Simulation summary

CdZnSi2As4 [I-4], neutral Cd vacancy by r2SCAN => vacancy-induced Δμ_tot 0.00 Bohr magnetons
Ag2BaMg9 [I4_1/amd, No. 141] by r2SCAN => shear elastic modulus 23 GPa, Young's modulus of elasticity 58 GPa